According to LAK on r2SCAN geometries, a Ga atom (neighbours O at 1.86, 1.86 and 1.87 Å; H at 1.55 Å; nearest metal Ga at 3.23 Å; 1.55 Å from the defect) at an O vacancy holding one H (charge +1; as H on metal; the missing O was bonded to 1 In and 2 Ga; nearest metals Ga at 1.7 Å, In at 2.2 Å, Ga at 2.8 Å, Ga at 3.0 Å and Ga at 3.3 Å) in indium gallium oxide (amorphous, 1 In per 5 Ga) (remark: such values missed their lab check; a learned potential made the glass; includes a lasting rearrangement of the glass; the sign means little, as η is near 1) has a ⁷¹Ga quadrupolar coupling constant C_Q of -28.0 MHz and a quadrupolar asymmetry of 0.94. According to ωB97X-D3(BJ), the protonolysis reaction PtF6 + CH3CH(CH3)OH → Pt(CH3CH(CH3)O)F5 + HF in the gas phase (remark: a species has a lower, rearranged form) has an interatomic distance R(Pt-O) of the newly created bond in the first product of 2.00 Å, a Mayer bond order (MBO) of the newly formed Pt–O bond in the first product of 0.60 and a Hirshfeld charge of Pt in the first product of 0.90 e. According to r2SCAN ΔSCF on r2SCAN+rVV10 geometries, an O atom (in CHO2; bonded to C, and to In of the surface; one of 2 alike) of reacted HCOOH (split into CHO2 (on In) and H (on O)) on In2O3(111) (bixbyite, clean surface) (0.56 nm⁻² coverage) (remark: not checked against measurements; other products may be lower) has an O 1s core-electron binding energy shift (ΔCEBE) relative to O bound to C in an isolated HCOOH molecule of -1.57 eV, an initial-state contribution to the O 1s core-level shift relative to O bonded to C in gas-phase HCOOH of 0.51 eV and a final-state contribution to the O 1s core-level shift relative to O bonded to C in gas-phase HCOOH of -2.08 eV. At the HSE level, oxygen interstitial near the heterointerface of an amorphous HfO2 film on amorphous InGa3Zn2O8 (interface 1, 2.5 Å into a-HfO2, bonds to 2 Hf + 1 O (q = +2) and to 3 Hf + 1 Zn (q = -2)) (remark: one site in one model; the defect moves or rebonds away from this site; its depth differs with its charge; this method missed its lab check) shows a +2/0 trap level above the valence band edge of amorphous InGa3Zn2O8 of 1.28 eV, an EC − Et (+2/0, a-InGa3Zn2O8) of 1.58 eV, a +2/0 trap level above the valence band edge of amorphous HfO2 of 0.74 eV and an EC − Et (+2/0, a-HfO2) of 4.81 eV. At the DD-PBE0 on HSE06 geometries level, Mg on Hf's site next to Ta on Hf's site in monoclinic HfO2 (space group P21/c) (charge 0, spin 1/2, about C1 symmetry, nucleus: Mg with 6 O at 2.01 to 2.25 Å, part of the defect, 2.16 Å from the atom with the most spin) (remark: this charge is never the stable one) shows a ²⁵Mg NQCC of 4.23 MHz and a spin density integrated over the atom's Voronoi cell of -0.003 electrons. According to HSE06 ΔSCF on r2SCAN+rVV10 geometries, a surface O atom (bonded to Si, and to Zr of the adsorbate; accepting 2 H bonds from N; level with the adsorbate-free surface's top heavy atom) beside reacted Zr(NMe2)4 (turned into C8H25N4Zr (with H from the slab, on O)) on (0001) face of beta-Si3N4 bearing 6.0 OH and 6.0 NH species per square nanometre (0.67 nm⁻² coverage) (remark: its lab check passed, but had no case like this; the surface is metastable, as it has a lower form; other products may be lower) has an EB(O 1s) (adsorbate-free surface E_vac = 0, calibrated to one experimental line) of 535.87 eV. According to DFT-LDA, an α-In2Se3-type monolayer of Al2Se2Te (Se-Al-Te-Al-Se from the bottom) (AbCaB stacking with sixfold metals and central anion centred, polar-form lattice) (remark: not checked against measurements; the gap closes away from the polar form, so it's sensitive to the k-mesh) has a ΔE_tot w.r.t. the polar polymorph of -74.67 meV per 5-atom cell. At the DFT-LDA level, AbC/BcA-stacked SnSSe over SnS2 (Se, Sn and S planes from the bottom up) (registry given bottom first, anions in caps, strained to a shared lattice constant a) (remark: not checked against measurements) shows an Ev vs. top-surface vacuum level of -6.312 eV and a conduction-band minimum (CBM) measured from the upper-surface vacuum level of -5.903 eV.